Simulation summary

Compound	Case	Theory	Result
[La(C2H6O7P2)(H2O)6]⁺(aq)	square antiprismatic, singlet, ligand bound by 2 phosphoryl O, protonated at alcohol O and phosphoryl O ×2; ligand, in any protonation state: 1-hydroxyethane-1,1-diphosphonate	ωB97M-V/SMD//B3LYP-D4 with no outer waters	intrinsic atomic orbital charge on La 1.70 e; intrinsic atomic orbital charge on the 1-hydroxyethane-1,1-diphosphonate ligand -1.40 e; mean intrinsic atomic orbital charge per water ligand 0.12 e; intrinsic atomic orbital charge on the most positive H 0.432 e
aqueous [La(H3SiO4)(H2O)7]²⁺	square antiprismatic, singlet, ligand bound by 1 O, protonated at O ×3; ligand, in any protonation state: silicate	ωB97M-V/SMD//B3LYP-D4 with no outer waters	intrinsic atomic orbital charge on La 1.73 e; intrinsic atomic orbital charge on the H3SiO4 ligand -0.59 e; mean intrinsic atomic orbital charge per water ligand 0.12 e; intrinsic atomic orbital charge on the most positive H 0.427 e